Computed values

## Zr(NMe2)4 adsorbed on bare CoSi2(111), ending in a Si-Co-Si trilayer, intact molecule, surface coverage 0.91 nm^-2
rev-vdW-DF2 results
length of the shortest adsorbate-to-surface N-Si bond: 1.88 angstrom